DFT results

Task: estimate the GGA-PBEsol result for geikielite (MgTiO3) (R-3) (-3.6% uniaxial strain along [1-100], other dimensions held).
Answer: calculated direct band gap 3.635 eV
When unstrained MgTiO3 (geikielite, R-3) is measured, the band gap is 3.7 eV.

Task: estimate the GGA-PBEsol result for hexagonal Al3ZnHf3Si2 (P-62m).
Answer: DOS near EF (about ±0.2 eV) 0.515 states/eV per atom, shear modulus (VRH average) 69.56 GPa, E_VRH 177.9 GPa, second-order elastic constant C11 211.5 GPa, second-order elastic constant C12 99.82 GPa and second-order elastic constant C13 96.43 GPa

Task: estimate the PET-MAD-S 1.6 (machine-learned potential) result for trigonal SnInPdMg (P3m1).
Answer: bulk modulus B0 60 GPa

Q: What does DD-r2SCANH+SOC give for cubic strontium hexafluorogermanate (Fm-3m) (under biaxial strain of +2.4% in the (111) plane)?
A: The calculated band gap is 13.38 eV.